Simulation summary

Crystal & Symmetry & System & Theory & Remark & Result \\
\hline
ordered In0.2Ga0.2Al0.6N & R3m, #160 & - & r²SCAN & - & lowest optical phonon at the zone centre (negative if imaginary) 74.87 cm⁻¹; mean lattice thermal conductivity at 300 K 81.52 W/(m K); lattice thermal conductivity across the c axis at 300 K 108.6 W/(m K); mean lattice thermal conductivity at 300 K with a single isotope of each element 85.51 W/(m K) \\
baddeleyite-type NbNO & - & biaxially strained by +1.5% in the (010) plane, cell otherwise fixed & r2SCAN+D3(BJ) & without LO-TO splitting & highest zone-center phonon 796 cm-1 \\
Ba2CdIn2O6 & C2/m & - & GGA-PBEsol & without LO-TO splitting & highest zone-center phonon 649 cm-1 \\
MgB$_{2}$SeS$_{3}$ & Cm & biaxially strained by +0.75% in the (100) plane & GGA-PBEsol & - & volume 17.7 Å³/atom \\
Pb$_{2}$Zn$_{5}$S$_{5}$Te$_{2}$ & R3m & - & HSE & - & formation energy -0.61 eV/atom \\
LaAu$_{2}$AgAl$_{2}$ & P$\bar{3}$m1 & lattice fixed to that of SrAu$_{2}$AgAl$_{2}$ & GGA-PBEsol & - & resistivity times mean free path, ρλ (along c) 26.34 10⁻¹⁶ Ω m² \\
MnPdNi$_{2}$ & P4/mmm & - & HISS & - & volume 13.9 Å³/atom \\
NbPtAl$_{2}$ & P4/mmm & - & GGA-PBEsol & - & volume 15.3 Å³/atom \\
AgZn$_{2}$AlSeS$_{3}$ & Cm & - & r²SCAN & - & electron effective mass 0.20 m_e \\
Cd$_{2}$Si$_{2}$P$_{3}$As & C2 & - & GGA-PBEsol & - & electron effective mass 0.34 m_e \\
Ba4SbICl4 & Cm & +1.5% uniaxial strain along [010], other dimensions held & GGA-PBEsol & without LO-TO splitting & highest zone-center phonon 183 cm-1 \\
LaPbSOCl & Pm & - & r2SCAN+rVV10 & doubtful: the cell and its end members may not have kept one structure & energy of mixing from LaPbO2Cl and LaPbS2Cl in the P21/m structure 36.70 meV/atom \\
LaFClI & R3m & biaxially strained by -1.5% in the (0001) plane & rVV10 & - & computed band gap 2.61 eV \\
Ta$_{3}$Ru & P4/mmm & - & RPA@r2SCAN & - & formation energy -0.29 eV/atom \\
chalcopyrite CdSnP2 & I-42d & - & r²SCAN & - & shear modulus (Hill average) 31.77 GPa; Young's modulus (Hill average) 81.98 GPa; elastic constant C11 92.86 GPa; elastic constant C12 50.81 GPa; elastic constant C13 52.09 GPa \\
TiCo5 & Cmmm & - & DFT-LDA & - & magnetic moment 0.85 μB/atom \\
Ca$_{2}$Si$_{3}$GeO$_{10}$ & P$\bar{1}$ & - & MACE-MPA-0+D3(BJ) (machine-learned potential) & - & formation energy -2.94 eV/atom \\
IrRhCuSi & F$\bar{4}$3m & - & HSE & - & computed band gap 0.00 eV \\
W$_{2}$SiGe & Pmmm & lattice fixed to that of Ti$_{2}$SiGe & HSE & without LO-TO splitting & highest zone-center phonon 303 cm-1 \\
LiCdBO$_{3}$ & P$\bar{1}$ & - & r2SCAN+D3(BJ)-ATM & doubtful: it includes the strain energy of another functional's geometry & formation energy -2.16 eV/atom \\
Cs$_{2}$SrF$_{4}$ & I4/mmm & - & MS1 & - & volume 24.7 Å³/atom \\
TiVI6 & P-31m & - & r2SCAN+D3(BJ) & not the ground state & formation energy -1.12 eV/atom \\
Mo$_{2}$WAl & Fm$\bar{3}$m & lattice fixed to that of Ti$_{2}$WAl & r2SCAN-L & - & density of states within about 0.2 eV of the Fermi level 0.899 states/eV per atom; mean Fermi velocity 4.050 10⁵ m/s \\
Hf$_{2}$Zr$_{2}$CN$_{3}$ & P4mm & - & GGA-PBEsol & - & computed band gap 0.00 eV \\